Calculated properties

We ran r²SCAN+rVV10 on ordered SnTe0.25Se0.25S0.5 in #10 and found that its average volume per atom is 26.6 Å³/atom.
When Y2Sc2Ge2C in I4/mmm is calculated with r2SCAN meta-GGA, the average volume per atom is 20.8 Å³/atom.
When Hf2ZrNiPd3As4 in Pm is calculated with r2SCAN meta-GGA, the average volume per atom is 17.6 Å³/atom.
When ZrNb2Sn in Cmcm is calculated with r2SCAN meta-GGA, the average volume per atom is 20.6 Å³/atom.
We ran r²SCAN+rVV10 on ZrSBr in #59 and found that its average volume per atom is 24.2 Å³/atom.
We ran r2SCAN meta-GGA on EuSr3N2Cl2 in #8 and found that its average volume per atom is 22.6 Å³/atom.
When IrTb6Br10 in #2 is calculated with r²SCAN+rVV10, the average volume per atom is 31.0 Å³/atom.
When Mn5Pd6Au in Immm is calculated with r2SCAN meta-GGA, the average volume per atom is 15.0 Å³/atom.